Calculated properties

A neutral In monovacancy (V_{In}) (next to 1 As and 3 P) in CuPt-ordered In2PAs (28 atoms per supercell, pure elements as reference) was studied in LDA (remark: doubtful: it includes the strain energy of another functional's geometry), where its ΔEf equals 4.44 eV. Within PET-OMat-S (machine-learned potential), a neutral Mg antisite on the Zn site (Mg_{Zn}) in rhombohedral MgZnSn2O6 (space group R3) (40 atoms per supercell, pure elements as reference) is found to have a ΔEf of -2.82 eV. Within PBE, a neutral W monovacancy (V_{W}) (site 1 of 2) in trigonal WRuN2 (space group P3m1) (32 atoms per supercell, pure elements as reference) is found to have a ΔEf of -0.51 eV. Within optB88-vdW, a neutral B interstitial in CsSi (space group Cmcm) (36-atom cell, Cs-rich) (remark: doubtful: it includes the strain energy of another functional's geometry) is found to have a ΔEf of 1.21 eV.